Calculated properties

crystal	symmetry	case	functional	remark	result
Ba₂Ag₄Sn₃Bi	P-4m2, no. 115	-	PET-OMAD-S (machine-learned potential)	-	elastic constant C11 78.47 GPa; elastic constant C12 36.84 GPa; elastic constant C13 45.77 GPa; elastic constant C33 75.37 GPa; elastic constant C44 -9.41 GPa
HfMn2Sb2	I4/mmm	-	SevenNet-0 (machine-learned potential)	-	elastic constant C11 75.31 GPa; elastic constant C12 126.8 GPa; elastic constant C13 65.55 GPa; elastic constant C33 148.7 GPa; elastic constant C44 14.35 GPa
GaCuSO	R3m	-	MACE-MPA-0 (machine-learned potential)	-	elastic constant C11 -9.22 GPa; elastic constant C12 145.6 GPa; elastic constant C13 53.30 GPa; elastic constant C33 312.1 GPa; elastic constant C44 2.09 GPa
Ta₅V₂	I4/mmm, no. 139	-	PET-OMAD-S (machine-learned potential)	-	elastic constant C11 229.8 GPa; elastic constant C12 150.9 GPa; elastic constant C13 142.1 GPa; elastic constant C33 238.3 GPa; elastic constant C44 -6.41 GPa
Co₂RhAl	P4/mmm, no. 123	-	MACE-MPA-0 (machine-learned potential)	-	elastic constant C11 189.0 GPa; elastic constant C12 204.2 GPa; elastic constant C13 133.2 GPa; elastic constant C33 196.9 GPa; elastic constant C44 108.3 GPa
SrBi2O4	R-3m	-	r²SCAN+D3(BJ)	-	elastic constant C11 123.5 GPa; elastic constant C12 102.3 GPa; elastic constant C13 22.45 GPa; elastic constant C33 51.64 GPa; elastic constant C44 -3.01 GPa
AcCuF₆	R-3m, no. 166	-	SevenNet-l3i5+D3(BJ) (machine-learned potential)	not the ground state	elastic constant C11 162.3 GPa; elastic constant C12 79.32 GPa; elastic constant C13 77.55 GPa; elastic constant C33 212.8 GPa; elastic constant C44 31.62 GPa
ZnPbH₆	R-3m, no. 166	-	PET-OMat-S (machine-learned potential)	-	elastic constant C11 51.76 GPa; elastic constant C12 56.16 GPa; elastic constant C13 25.31 GPa; elastic constant C33 58.82 GPa; elastic constant C44 19.05 GPa
NbFe₃	Pm-3m, no. 221	in the VFe₃ lattice	r²SCAN	doubtful	elastic constant C11 126.4 GPa; elastic constant C12 315.0 GPa; elastic constant C44 -75.04 GPa
Bi₂SiN₂O₂	P-3m1, no. 164	-	MACE-MPA-0 (machine-learned potential)	-	elastic constant C11 105.9 GPa; elastic constant C12 66.08 GPa; elastic constant C13 78.06 GPa; elastic constant C33 205.3 GPa; elastic constant C44 -0.77 GPa
Ir5Al	P4/mmm	-	PET-OMat-S (machine-learned potential)	doubtful: the cell is unstable against strain in DFT	elastic constant C11 164.6 GPa; elastic constant C12 388.6 GPa; elastic constant C13 219.4 GPa; elastic constant C33 402.2 GPa; elastic constant C44 110.4 GPa
ScPt₂Zn	Fm-3m, no. 225	-	r²SCAN	doubtful: the cell is unstable against strain in DFT	elastic constant C11 120.5 GPa; elastic constant C12 180.8 GPa; elastic constant C44 64.75 GPa
Sr₃Ga₂Se₆	I4/mmm, no. 139	-	MACE-MPA-0 (machine-learned potential)	-	elastic constant C11 47.25 GPa; elastic constant C12 47.84 GPa; elastic constant C13 26.41 GPa; elastic constant C33 83.71 GPa; elastic constant C44 -1.95 GPa
Cu₆Ge	R-3m, no. 166	-	PET-MAD-S 1.6 (machine-learned potential)	-	elastic constant C11 229.8 GPa; elastic constant C12 103.2 GPa; elastic constant C13 70.05 GPa; elastic constant C33 248.3 GPa; elastic constant C44 26.72 GPa
NiPd2In3	P3m1	-	SevenNet-l3i5 (machine-learned potential)	-	elastic constant C11 59.58 GPa; elastic constant C12 57.77 GPa; elastic constant C13 73.34 GPa; elastic constant C33 113.9 GPa; elastic constant C44 -11.36 GPa
Zr₄W	I4/m, no. 87	-	EAM (force field)	-	elastic constant C11 164.2 GPa; elastic constant C12 52.68 GPa; elastic constant C13 112.1 GPa; elastic constant C33 178.5 GPa; elastic constant C44 75.74 GPa
In5AlN3As3	P3m1	-	SevenNet-0 (machine-learned potential)	-	elastic constant C11 -25.13 GPa; elastic constant C12 159.5 GPa; elastic constant C13 55.56 GPa; elastic constant C33 117.5 GPa; elastic constant C44 7.96 GPa
LiAg₂TlSe₂	P-3m1, no. 164	-	PET-OMat-S (machine-learned potential)	doubtful: the cell is unstable against strain in DFT	elastic constant C11 48.99 GPa; elastic constant C12 51.17 GPa; elastic constant C13 20.42 GPa; elastic constant C33 40.47 GPa; elastic constant C44 0.93 GPa
MnPt₂Ga	Fm-3m, no. 225	-	r²SCAN	doubtful: the cell is unstable against strain in DFT	elastic constant C11 140.1 GPa; elastic constant C12 212.5 GPa; elastic constant C44 72.21 GPa
Nb2Ir3	I4/mmm	-	PET-OMat-S (machine-learned potential)	-	elastic constant C11 242.3 GPa; elastic constant C12 324.6 GPa; elastic constant C13 159.9 GPa; elastic constant C33 388.8 GPa; elastic constant C44 79.24 GPa
HfTiN2O	I4mm	-	SevenNet-0+D3(BJ) (machine-learned potential)	-	elastic constant C11 144.9 GPa; elastic constant C12 146.8 GPa; elastic constant C13 111.9 GPa; elastic constant C33 210.4 GPa; elastic constant C44 7.76 GPa
NaYCl₂Br₂	R3m, no. 160	-	PET-OMat-S (machine-learned potential)	-	elastic constant C11 35.58 GPa; elastic constant C12 27.31 GPa; elastic constant C13 16.63 GPa; elastic constant C33 27.41 GPa; elastic constant C44 9.14 GPa
ordered Sn₀.₅Ge₀.₂₅Si₀.₂₅O₂	I-4, no. 82	-	rigid-ion Morse (force field)	-	elastic constant C11 297.2 GPa; elastic constant C12 320.6 GPa; elastic constant C13 83.31 GPa; elastic constant C33 161.2 GPa; elastic constant C44 30.87 GPa
ordered PbI₁.₅Br₀.₅	P-3m1, no. 164	-	PET-MAD-S 1.6 (machine-learned potential)	-	elastic constant C11 -109.7 GPa; elastic constant C12 190.8 GPa; elastic constant C13 6.94 GPa; elastic constant C33 29.70 GPa; elastic constant C44 -3.41 GPa